[DFT (PBE)] Ca₄GdO(BO₃)₃ (Cm): ΔEf = -2.98 eV atom⁻¹